Within r2SCAN+rVV10, AuBi3S5 (C2/m, no. 12) is found to have an average partial charge on bismuth by Bader partitioning of 1.34 e, an average partial charge on gold by Bader partitioning of 0.19 e and an average partial charge on sulfur by Bader partitioning of -0.84 e.
Within r2SCAN shifted to the HSE06 gap, AsHNa2Sr (P4/mmm, no. 123) is found to have an ordinary index no at 589 nm (E ⊥ c) of 3.40 and a n (E ∥ c, λ = 589 nm) of 2.93.
CoCrF5 (Immm, no. 71) was studied in r2SCAN+U, where its conduction-band density-of-states effective mass equals 2.8 m₀, its effective density of states in the conduction band at room temperature equals 1.2e+20 per cm³, its CB1–CB2 separation within the CBM spin channel equals 0.00 eV, its effective hole mass equals 7.9 m₀, its valence-band density-of-states effective mass equals 8.9 m₀ and its VB effective density of states at room temperature equals 6.7e+20 per cm³.
Within r2SCAN+rVV10 shifted to the HSE06 gap, KAuCl4 (P21/c) is found to have a long-wavelength refractive index of 1.95, a high-frequency dielectric constant of 3.79, an index of refraction at 589 nm of 2.05, a Δn (long-wavelength limit) of 0.274, a birefringence at 589 nm of 0.337 and an energy at which direct absorption first reaches 1 per micrometre of 3.01 eV.
Cr8Mn3S16Zn (R3m, no. 160) was studied in DFT-r2SCAN, where its elastic stiffness constant C11 equals 147 GPa, its elastic stiffness constant C12 equals 63.7 GPa, its elastic stiffness constant C13 equals 57.5 GPa, its elastic stiffness constant C33 equals 153 GPa, its elastic stiffness constant C44 equals 35.4 GPa and its elastic stiffness constant C14 equals -8.7 GPa.
Within r2SCAN+rVV10, La3Se6Y (R-3, no. 148) is found to have an E_f of -2.2 eV/atom.
Within r2SCAN+rVV10 shifted to the HSE06 gap, BiCaCl6In (P-31c, no. 163) is found to have a long-wavelength refractive index of 1.94, a high-frequency dielectric constant of 3.77, an index of refraction at 589 nm of 2.02, a Δn (long-wavelength limit) of 0.014, a birefringence at 589 nm of 0.010 and a V-number of 16.
Within DFT-r2SCAN, Au3Ca2Sn2 (R-3m, no. 166) is found to have a V/N of 23 Å3/atom.
Within DFT-r2SCAN, Fe2IrW (I-4m2, no. 119) is found to have an unscreened free-carrier plasma energy ħω_p of 4.45 eV, an αs (opaque sample) of 40 %, a light transmittance τv of a 10 nm layer of 14 %, a spectral extent of optical hyperbolicity of 0.00 eV and an average imaginary part of the interband relative permittivity (800–2500 nm) of 40.
BiCu6O8 (Fm-3m, no. 225) was studied in r2SCAN+U, where its g(EF) equals 0.047 per eV per atom.
Within r2SCAN+rVV10, As3La4S (Cmmm, no. 65) is found to have a V/N of 28 Å3/atom.
Within DFT-r2SCAN, Sr5Al3F19 (I4/m) is found to have a conduction-band density-of-states effective mass of 0.56 m₀, an effective density of states in the conduction band at room temperature of 1.1e+19 per cm³, an E_CB2 − E_CB1 of 1.03 eV, a valence-band density-of-states effective mass of 27 m₀, a VB effective density of states at room temperature of 3.6e+21 per cm³ and a ΔE(VB1–VB2) of 0.00 eV.
Within DFT-r2SCAN, YPd8Pt4 (I4/mmm) is found to have an Y 4d orbital occupancy per atom of 1.7, an occupied Y 4d band center relative to the Fermi level of -2.85 eV, a Pd 4d orbital occupancy per atom of 9.3, an occupied Pd 4d band center relative to the Fermi level of -2.50 eV, a Pt 5d orbital occupancy per atom of 8.9 and an occupied Pt 5d band center relative to the Fermi level of -3.41 eV.
Within r2SCAN+rVV10, VC10N2H8F3 (I222) is found to have a C 2p orbital occupancy per atom of 2.6, a C 2p-band center vs. VBM (occupied states) of -6.05 eV, a F 2p orbital occupancy per atom of 5.6 and a F 2p-band center vs. VBM (occupied states) of -5.11 eV.
Within DFT-HSE06, C12H12CuN10O2 (P21/c) is found to have a calculated lowest direct bandgap of 4.09 eV.
LaMnN4Sr (P2_1/m, no. 11) was studied in DFT-r2SCAN, where its V/N equals 16 Å3/atom.
As2LaRh5 (Immm, no. 71) was studied in DFT-r2SCAN, where its lightness (L*) equals 80, its CIELAB a* equals -1, its b* (CIELAB color) equals 2 and its C* equals 2.
Within DFT-r2SCAN, La3Tl5 (Cmcm, no. 63) is found to have a bulk resistivity times mean free path along the axis where the product is largest of 36.5 ×10⁻¹⁶ Ω m².
Fr4H2S (I-42d, no. 122) was studied in r2SCAN+rVV10, where its E_f equals -0.6 eV/atom.
Within DFT-r2SCAN, B2Ru5Y2Zn (P4/mbm, no. 127) is found to have a closest Ru–B contact distance of 2.22 Å, a closest Ru–Zn contact distance of 2.67 Å and a closest Y–B contact distance of 2.69 Å.
Within r2SCAN+rVV10, BaSb (Pbca, no. 61) is found to have an electric field gradient Vzz at Ba of 8.02 ×10²¹ V/m², an EFG asymmetry (Ba) of 0.34, a magnitude of the Ba quadrupole coupling constant of 45.8 MHz, a max. NQR freq. (Ba) of 23.3 MHz, an electric field gradient Vzz at Sb of 42.1 ×10²¹ V/m² and an EFG asymmetry (Sb) of 0.08.
Ba4I4Te (C2/m, no. 12) was studied in r2SCAN+rVV10, where its bare plasma frequency ωpl equals 2.37 eV, its root-mean-square Fermi velocity equals 4.60 ×10⁵ m/s, its ρ·λ equals 42.8 ×10⁻¹⁶ Ω m², its lowest free-carrier plasma energy equals 1.54 eV, its max. plasma freq. equals 2.90 eV and its ρλ product along the best axis equals 28.9 ×10⁻¹⁶ Ω m².
Within DFT-r2SCAN, Pd2RhSn2 (Cmc2_1, no. 36) is found to have an interband contribution to ε2 at 0.5 eV of 72, an interband contribution to ε2 at 0.75 eV of 43, an interband contribution to ε2 at 1 eV of 23, an interband contribution to ε2 at 1.25 eV of 22, an interband contribution to ε2 at 1.5 eV of 24 and an interband contribution to ε2 at 2 eV of 19.
GeNi3S4 (C2, no. 5) was studied in DFT-r2SCAN, where its elastic stiffness constant C44 equals 41.5 GPa, its elastic stiffness constant C55 equals 37.3 GPa, its elastic stiffness constant C66 equals 54.7 GPa, its elastic stiffness constant C15 equals -8.8 GPa, its elastic stiffness constant C25 equals 1.1 GPa and its elastic stiffness constant C35 equals 13.3 GPa.
CrMnRh6 (P-6m2) was studied in DFT-r2SCAN, where its g(EF) equals 0.99 per eV per atom.
Within DFT-r2SCAN, HfPd2Pt (Cmcm, no. 63) is found to have a bulk resistivity times mean free path along the axis where the product is largest of 44.5 ×10⁻¹⁶ Ω m².
NaNpP2O7 (C2) was studied in DFT-r2SCAN, where its site-projected magnetic moment of Np equals 3.44 μ_B.
Ta3NbRu2 (Cmmm) was studied in DFT-r2SCAN, where its Ta 5d orbital occupancy per atom equals 3.8, its occupied Ta 5d band center relative to the Fermi level equals -2.97 eV, its Nb 4d orbital occupancy per atom equals 4.5, its occupied Nb 4d band center relative to the Fermi level equals -2.22 eV, its Ru 4d orbital occupancy per atom equals 7.3 and its occupied Ru 4d band center relative to the Fermi level equals -3.45 eV.
Within DFT-r2SCAN, AgAl2Y6 (Immm, no. 71) is found to have an elastic stiffness constant C11 of 95.4 GPa, an elastic stiffness constant C12 of 34.7 GPa, an elastic stiffness constant C13 of 33.2 GPa, an elastic stiffness constant C22 of 91.5 GPa, an elastic stiffness constant C23 of 36.2 GPa and an elastic stiffness constant C33 of 75.1 GPa.
Bi2Mg6Sn (Immm, no. 71) was studied in r2SCAN+rVV10, where its g(EF) equals 0.44 per eV per atom.
Within DFT-r2SCAN, V5Mo4Mn (P4/mmm) is found to have an interband contribution to ε2 at 3 eV of 23 and an interband contribution to ε2 at 5 eV of 14.
CoFeO6Sr2 (I4/mmm, no. 139) was studied in r2SCAN+U, where its spectral extent of optical hyperbolicity equals 0.00 eV and its average imaginary part of the interband relative permittivity (800–2500 nm) equals 14.